First-principles data

Calculations on the gas-phase dissociative ionization e⁻ + MoO2Cl2(SMe2) → MoOCl2(SMe2) + O⁺ + 2 e⁻ with B2GP-PLYP-D3(BJ)//ωB97X-D3(BJ) (remark: not checked against measurements; a ground state's spin is unsure) yield a thermochemical threshold energy at 0 K of 19.51 eV.